{"compound": "bare Ge(100)-p(2×2), buckled-dimer reconstruction", "system": "reaction SiH2(NEt2)2 → SiH2(NEt2)* + NEt2* (dissociative adsorption), 1.28 nm² cell", "method": "rev-vdW-DF2//r²SCAN+rVV10", "remark": "not checked against measurements", "adsorption energy of the reactant before it reacts (negative values mean binding) [eV]": -1.12, "reaction energy from separated reactants to product [eV]": -0.93, "energy of the product at the best site found, relative to the separated reactants [eV]": -1.12}
{"compound": "tetragonal (P42/nmc) Hf0.5Zr0.5O2 with Y on 12.5% of the cation sites and Mo on 6.25% of the cation sites", "system": "stress-free, one quasi-random Hf13Zr13Y4Mo2O64 cell", "method": "r²SCAN+rVV10", "remark": "the tetragonal cell is distorted, and is tetragonal only on average", "theoretical density [g/cm³]": 7.759, "effective polar phonon frequency [cm-1]": 246}
{"compound": "pristine am-Al₂O₃ surface", "system": "surface Al atom (bonded to 5 O; 2.5 Å below the adsorbate-free surface's top heavy atom) beside reacted ZnEt2 (split into C2H5Zn (on O) and C2H5 (on Al)), coverage 0.90 per nm²", "method": "r²SCAN on r²SCAN+rVV10 geometries", "remark": "one small patch, and a learned potential made the glass; other products may be lower", "Q_Bader of Al (ground state) [e]": 2.50, "net Bader charge of the core-ionized aluminum atom, core-hole charge included [e]": 2.94}
{"compound": "amorphous In-Zn oxide (In:Zn = 5:1)", "system": "O atom (bonded to 4 In; 3.03 Å from the defect) at an O vacancy (charge 0; the missing O was bonded to 2 In and 1 Zn; nearest metals Zn at 1.7 Å, In at 2.1 Å, In at 2.5 Å, Zn at 2.7 Å and In at 3.0 Å)", "method": "r2SCAN", "remark": "not checked against measurements; a learned potential made the glass; it may ionize in a larger cell; with the core hole its sign may differ", "initial-state oxygen 1s core-electron binding energy minus its mean value in the film without defects [eV]": -0.21, "initial-state O 1s core-level binding energy shift relative to the same atom in the defect-free structure [eV]": 0.05}
{"compound": "aqueous oxidation of the Si-H bond of SiH(CH3)2-H (a cluster model of hydrogen-rich SiC or SiCO) by peracetic acid", "system": "3 further explicit waters, etchant at 1 mol/L, one-step oxidation", "method": "PBE0-D3(BJ)/SMD//B3LYP-D4", "remark": "this method missed its lab check; the change with temperature is unreliable; B3LYP-D4 and ωB97M-V disagree, so the saddle may be misplaced", "log10 of the pseudo-first-order Eyring rate constant per bond in s⁻¹ at 80 °C and 1 mol/L etchant": -4.2}
{"compound": "the gas-phase dissociative ionization e⁻ + Cr(CO)5(SMe2) → Cr(CO)4(SMe2) + CO⁺ + 2 e⁻", "method": "PBE0-D3(BJ)//ωB97X-D3(BJ)", "remark": "not checked against measurements", "thermochemical reaction threshold ΔE(0 K) [eV]": 15.66}
{"compound": "Si₄₀O₄₀N₁₈C₁₀H₁₄ model of amorphous SiOCN with 11 at.% hydrogen", "system": "reaction Si-O + CH3OH → Si-OCH3 + H-O of one molecule with one Si-O bond, at one 1.63 Å bond picked for a low transition state, with the attacked Si bonded to 4 O, and the leaving O to 2 Si at an angle of 144° to the bond", "method": "r²SCAN+rVV10", "remark": "this method missed its lab check on reaction energies; the glass is a bond-switching model", "Gibbs free energy of reaction at 25 °C with each gas at 1 bar [eV]": -0.25, "Gibbs free energy of reaction at 400 °C with each gas at 1 bar [eV]": 0.41, "Gibbs free energy of reaction at 900 °C with each gas at 1 bar [eV]": 1.24}
{"compound": "amorphous In-Zn-O with In:Zn = 1:3", "system": "O atom (bonded to 3 In; to 3 In and 1 Zn without the defect; 3.95 Å from the defect) at interstitial H (charge -1; as a hydroxyl; nearest metals Zn at 2.3 Å, Zn at 2.4 Å, Zn at 2.4 Å, In at 2.7 Å and Zn at 2.8 Å)", "method": "LAK on r²SCAN geometries", "remark": "such values missed their lab check; a learned potential made the glass; it may ionize in a larger cell; metals trap two of the electrons, and in HSE06 such forms are almost never as stable as charge +1; includes a lasting rearrangement of the glass", "oxygen-17 quadrupolar coupling C_Q [MHz]": -2.65}
{"compound": "cubic rhodium aluminide (RhAl)", "space_group": "No. 221", "system": "I bound to the Al vacancy, I next to 8 Rh and 6 Al, including the vacancy's formation, I taken from I2 gas, removed Al referred to the pure element", "method": "PBEsol on rescaled r²SCAN geometries", "remark": "not checked against measurements", "solution energy without ZPE correction [eV]": 6.01, "solution energy including r2SCAN zero-point energy [eV]": 6.03}
{"compound": "adsorbed AlI₃ on the Al-terminated γ-phase TiAl(110) slab with a preadsorbed I coverage of 6.6 nm⁻²", "system": "1.37 nm² cell", "method": "optB88-vdW//rev-vdW-DF2", "remark": "the same calculation in rev-vdW-DF2 missed its lab check on clean surfaces; the surface itself rearranges; the layer rearranges into a higher form than its reference, and a lower one may exist; an adsorbed state may be short-lived; may include a further rebuilding of the surface", "energy of adsorption (negative = exothermic) [eV]": 1.14}
{"compound": "β-gallium oxide", "system": "H–N complex (Hᵢ–N_O), on the O site with 3 Ga neighbours at a mean 1.87 Å, net spin 0 μB at charge +2 and 1 μB at charge +1, in a metastable form at charge +1", "method": "DD-r²SCAN", "remark": "one charge is never the lowest (negative U); the pair isn't bound at some charges", "E(+2/+1) - E_VBM [eV]": 1.78, "E_CBM - E(+2/+1) [eV]": 3.76}
{"compound": "Ca-site co-substituted CaTiO₃ perovskite (1 Bi + 1 Li, 8-f.u. cell)", "system": "lowest arrangement found, stress-free, space group Pm, pseudocubic axes a ≤ b ≤ c, single domain at 0 K and fixed strain", "method": "LDA", "remark": "the same calculation in r2SCAN+rVV10 missed its lab check; the perovskite cell's tilts and polarity may come from its cation order; the cell is polar, so this may be a frozen ferroelectric's response; r2SCAN+rVV10 overestimates undoped CaTiO3's permittivity", "mean zero-frequency dielectric permittivity ε(0)": 104, "static dielectric constant along a": 122, "static κ along the b axis": 131, "static dielectric constant along c": 57.0}
{"compound": "the reaction C2H2* → CHC* + H* on Sc/Si-terminated ScSi(010) (axes c < a < b)", "method": "r²SCAN+rVV10//rev-vdW-DF2", "remark": "not checked against measurements", "reaction energy with each species adsorbed separately [eV]": 0.16}
{"compound": "hydroxylated (001) face of monoclinic-phase HfO₂ bearing 7.6 bridging OH groups per square nanometer", "system": "surface Hf atom (bonded to 6 O, and to Cl of the adsorbate; 1.1 Å below the adsorbate-free surface's top heavy atom) beside the adsorbed product of the step O-H* + Si2Cl6 → O-Si(SiCl3)Cl2* + HCl (SiCl3 = trichlorosilyl), coverage 0.95 per nm²", "method": "r²SCAN ΔSCF on r²SCAN+rVV10 geometries", "remark": "its lab check passed, but had no case like this; its calibration, in a metal, may not carry over; the product may have lower forms; less sure for a transition metal in a compound", "binding energy E_b of the hafnium 4f7/2 level with respect to the vacuum level of the surface without adsorbates (calibrated to one measured line) [eV]": 21.28}
{"compound": "GaAs (F-43m) at a substitutional P doping level of 3.4×10²⁰ cm⁻³ (As-site dopant fraction x = 1.56%)", "system": "periodic array of neutral dopants, at the undoped r2SCAN lattice, no spin-orbit coupling", "method": "TASK on r²SCAN geometries", "remark": "not checked against measurements", "shift of the valence band maximum on doping, referenced to the host atomic cores [eV]": -0.006, "valence-band-edge spectral weight after doping [%]": 100, "P character of the VBM [%]": 0.9, "shift of the conduction band minimum on doping, referenced to the host atomic cores [eV]": 0.000, "Bloch spectral weight of the CB edge [%]": 100, "phosphorus character of the conduction band edge [%]": 0.8}
{"compound": "alpha-quartz silica", "space_group": "No. 154", "system": "Hg at the Si position (HgSi), charge +1, spin 3/2, about C1 symmetry, nucleus: O with 2 Si at 1.60 to 1.62 Å, 2.54 Å from the atom with the most spin", "method": "HSE06", "remark": "a lower, rearranged state exists; the ground state is unsure", "¹⁷O principal hyperfine coupling constant (smallest in magnitude) [MHz]": -4.16, "oxygen-17 hyperfine interaction tensor eigenvalue with the middle absolute value [MHz]": -4.23, "principal component of A(¹⁷O) with the largest absolute value [MHz]": -10.2, "core spin-polarisation contribution to A_iso(¹⁷O) [MHz]": 1.46}
{"compound": "gallium nitride (GaN)", "system": "Ge–Cd complex (GeGa–CdGa), charge +1, spin 1/2, about C1 symmetry, nucleus: Cd with 4 N at 2.13 to 2.27 Å, part of the defect, 2.27 Å from the atom with the most spin", "method": "PBEsol on HSE06 geometries", "remark": "the isotropic part lacks core polarization", "isotropic hyperfine parameter a(¹¹¹Cd) [MHz]": 132, "¹¹¹Cd dipolar hyperfine constant A_dip (A∥ = A_iso + 2A_dip) [MHz]": -27.7}
{"compound": "CuH* on Al/Cu-terminated θ-CuAl₂(101)", "method": "rev-vdW-DF2", "remark": "this method missed its lab check", "energy of formation from Cu(s) and H₂(g) [eV]": -0.10}
{"compound": "amorphous In-Ga-Zn oxide (In:Ga:Zn = 2:3:1)", "system": "O atom (bonded to 1 In, 1 Ga and 2 Zn; 3.37 Å from the defect) at an O vacancy holding one H (charge +1; as H on metal; the missing O was bonded to 1 In, 1 Ga and 1 Zn; nearest metals In at 1.7 Å, Zn at 2.1 Å, Ga at 2.4 Å, In at 3.2 Å and In at 3.4 Å)", "method": "r2SCAN", "remark": "such values missed their lab check; a learned potential made the glass; includes a lasting rearrangement of the glass; the sign means little, as η is near 1", "oxygen-17 quadrupolar coupling C_Q [MHz]": -2.21, "η (EFG)": 0.94}
{"compound": "wurtzite GaN with In on 8.33% of the cation sites", "system": "(0001) film at +2% biaxial strain, one quasi-random Ga44In4N48 cell", "method": "r²SCAN+rVV10", "mean in-plane stress (tensile positive) [GPa]": 7.9}
{"compound": "tetragonal hafnium silicate (HfSiO₄)", "space_group": "No. 141", "system": "P–B complex (PSi–BSi), in its lowest form at each charge", "method": "DD-r²SCAN", "remark": "not checked against measurements", "E(+1/0) - E_VBM [eV]": 1.75, "pressure coefficient of ε(+1/0) − E_V [meV/GPa]": -9, "shift per unit pressure of the (+1/0) trap depth measured from the conduction band edge, E_C − E_T [meV/GPa]": 33}
{"compound": "AlMeCl2 adsorbed on Si(111), with one H on each top Si atom", "system": "coverage 0.87 per nm², intact", "method": "r²SCAN+rVV10", "deformation energy of the surface [eV]": 0.05, "deformation energy of the adsorbate [eV]": 0.10, "adsorbate-surface interaction energy E_int at the adsorbed geometry [eV]": -0.66, "nonlocal dispersion contribution to the adsorption energy [eV]": -0.25}
{"compound": "2H-molybdenum disulfide", "space_group": "No. 194", "system": "C–C complex (CS–CS), 2H polytype, at the measured lattice, charge -2, D3h symmetry", "method": "HSE06", "length of the defect's C-C bond [angstrom]": 1.615}
{"compound": "PtSi", "space_group": "Pnma", "system": "MnP-type structure, axes b < a < c, in shear on (010) along [100], other stresses relaxed", "method": "RPBE", "remark": "in r2SCAN the structure is unstable, or nearly so, even before it's strained; the structure may change to another form before the highest stress", "shear force per unit deformed area at 31.5% shear strain [GPa]": 5.77, "shear force per unit deformed area at 35% shear strain [GPa]": 6.08, "shear force per unit deformed area at 38.5% shear strain [GPa]": 6.37, "shear force per unit deformed area at 39.4% shear strain [GPa]": 6.38}
{"compound": "near-interface carbon interstitial in SiO₂/4H-SiC(11̄00)", "system": "0.6 Å into the amorphous SiO2 from interface 2, bonded to 1 O + 1 Si at charge +2, bonded to 3 Si at charge -2", "method": "HSE06", "remark": "one site in one model", "net spin moment of the cell at charge -1 [μB]": 1, "shortest interatomic distance from the C atom to a bonded neighbour, O, charge state -1 [angstrom]": 1.331, "IAO atomic charge of C for the defect in charge state -1 [e]": -0.44, "largest local magnetic moment by Hirshfeld analysis, on C, charge state -1 [μB]": 0.51}
{"compound": "the reaction Ru(C2H5)F4* → Ru(C2H4)F4* + H* on Al/Ru-terminated RuAl(110)", "method": "r²SCAN+rVV10//rev-vdW-DF2", "remark": "this method puts whole depositions too far uphill; the slab's lower magnetic state isn't used", "reaction energy with each species adsorbed separately [eV]": -0.40}
{"compound": "cyclo[CH(SiI₂)CHCHCHCH] adsorbed on Mo/Si-terminated tetragonal MoSi₂(110)", "method": "rev-vdW-DF2", "remark": "this method missed its lab check; some starts fell apart, so it may be short-lived", "formation energy referenced to gas-phase HI, SiH₄, CH₄ and H₂ [eV]": 1.06}
{"compound": "cubic AlMo₃", "space_group": "No. 223", "system": "Ta at the Al position (TaAl), rich limits set by the pure elements or spontaneous vacancies, ignoring other compounds", "method": "optB86b-vdW on r²SCAN geometries", "remark": "not checked against measurements", "dissolution energy of Ta from bulk Ta (Mo-rich) [eV]": 0.41, "dissolution energy of Ta from bulk Ta (Al-rich) [eV]": 1.32}
{"compound": "substitutional Sb on the Si sublattice at the metastable tetragonal MoSi₂(110)/O-terminated α-quartz SiO₂(0001) coincidence interface", "system": "one solute atom per 1.59 nm², matched at 9:7 surface cells, rotated by 19°, SiO2 strained by 4.4% and 4%", "method": "PBEsol", "remark": "not checked against measurements; an idealized interface, with no sites tried inside the SiO2; the partner has distorted; the clean interface may be only metastable; the solute relaxes over 1 Å off that site", "segregation energy at the most stable site, relative to a substitutional site in bulk MoSi₂ (negative = favorable segregation) [eV]": -1.75}
{"compound": "tetragonal Ti₂CN", "space_group": "No. 141", "system": "migration of the Zn_Ti–V_Ti pair, an ordered alloy", "method": "RPBE on r²SCAN geometries", "remark": "the same calculation in r2SCAN missed its lab check; diffusion in real samples may be far faster", "Q with thermal equilibrium vacancies (relative to bulk Ti) [eV]": 8.86}
{"compound": "initially clean rutile SnO₂(110) with 1.6 adsorbed HF molecules per nm²", "system": "1.29 nm² cell", "method": "r²SCAN+rVV10", "remark": "sensitive to the slab's thickness", "initial-state mean Bader charge of the surface tin atoms that go on to bond 1 added F [e]": 2.53, "mean net atomic charge (Bader) after modification, surface Sn with 1 added F neighbours [e]": 2.64, "mean d(Sn–O) of intact back bonds, pre-modification, surface Sn receiving 1 added F [angstrom]": 2.035, "mean d(Sn–O) of intact back bonds, post-modification, surface Sn with 1 added F [angstrom]": 2.080}
{"compound": "Ta2AlC", "space_group": "P63/mmc", "system": "V migration by the vacancy mechanism, on Al's site, paired with a vacancy of Al", "method": "optB86b-vdW on r²SCAN geometries", "remark": "the same calculation in r2SCAN missed its lab check; diffusion in real samples may be far faster", "Q with thermal equilibrium vacancies (relative to bulk Al) [eV]": 4.08}